Computed values

V_N carrying 2 extra F atoms near the Si2N2O/Si(001) heterointerface, 0.2 Å from interface 1 on the Si side by HSE06 (remark: one site in one model; shallow levels aren't counted) → q(E_F = E_VBM), Si 2 e, equilibrium charge state at E_F = E_C in Si 1 e
gaseous Ni(NH2NH)(dmap), dmap: 1-dimethylamino-2-propoxide by r2SCAN-D4//ωB97X-V → S–T gap (E_triplet − E_singlet) 34.8 kJ/mol
adsorbate-free W (110) facet, surface W atom (bonded to 10 W, and to 2 C and Pt of the adsorbate; 0.1 Å above the adsorbate-free surface's top heavy atom) beside intact adsorbed Pt(MeCp)Me3, 0.88 nm⁻² coverage by RPBE ΔSCF on r2SCAN+rVV10 geometries (remark: its lab check passed, but had no case like this; partly dissociated, with a bond stretched by over 18%; at best metastable, as a reacted form is lower) → W 4f7/2 core-level binding energy (CLBE, Fermi-level reference, aligned to one measured peak) 31.62 eV, ΔBE(W 4f7/2) vs. the substrate peak 0.23 eV
reaction Ni(dmap)2* → Ni(dmap)* + dmap* on Al-terminated NiAl(100), dmap: 1-dimethylamino-2-propoxide by RPBE//rev-vdW-DF2 (remark: this method puts whole depositions too far uphill; a bond is so stretched that an adsorbate may be little more than its pieces) → reaction energy with each species adsorbed separately -0.98 eV
reaction Hf(N(CH3)2)3Cp(g) + 1/3 Si3H8(g) → HfSi(s) + 4 C2H4(g) + 3 HCN(g) + 10/3 H2(g) by optB88-vdW//rev-vdW-DF2 (remark: this method missed its lab check, putting depositions too far uphill) → electronic contribution to the reaction energy 8.08 eV, Gibbs free energy of reaction at 200 °C and 1 bar partial pressure of each gas 0.95 eV, Gibbs free energy of reaction at 300 °C and 1 bar partial pressure of each gas -0.34 eV, Gibbs free energy of reaction at 400 °C and 1 bar partial pressure of each gas -1.62 eV
Ge(100)-(2×1), with one H on each dimer atom, after replacing 4.7 H per nm² by Cl, 1.28 nm² cell by r2SCAN+rVV10 (remark: this method missed its lab check on level shifts) → shift of the vacuum level from the unmodified surface, relative to the potential deep in the slab 1.34 eV
uncoated rutile-phase TiO2(110), ordered monolayer of the carboxylic acid C11H5F17O2 (R-COOH → RCOO* + H*, R = 1H,1H,2H,2H-perfluorodecyl, H* on a surface anion) by optB88-vdW on rev-vdW-DF2 geometries (remark: not checked against measurements; sensitive to the slab's thickness; a small difference, which magnifies errors; at one density or more, protons moved, so the layer isn't quite the equation's product) → incremental reaction energy per added molecule (2.61 → 3.49 nm⁻², negative if exothermic) -2.0 eV
bixbyite In2O3 in Ia-3, Ga on In's site next to Zn on In's site, charge -1, on the In site with 6 O at 2.18 Å and the In site with 6 O at 2.13 to 2.23 Å, atom: Ga with 6 O at 1.99 to 2.10 Å, part of the defect by HSE06 ΔSCF on r2SCAN geometries (remark: such values missed their lab check, which had only other elements) → Ga 2p binding energy minus that of gallium substituting for indium in charge state 0 -0.50 eV